Task: estimate the B3LYP-D4/C-PCM with no outer waters result for aqueous [MoO2(C4H4O5)(OH)(H2O)]⁻ (distorted octahedral, singlet, ligand bound by 1 alcohol O and 1 carboxyl O, protonated at carboxyl O; ligand, in any protonation state: L-malate).
Answer: Mo–O bond length to the ligand's alcohol group 1.954 Å, r(Mo–O_carboxyl) 2.198 Å, shortest bond length from Mo to oxo 1.711 Å, longest Mo–oxo distance 1.721 Å, Mo–OOH distance 1.938 Å and r(Mo–O_water) 2.435 Å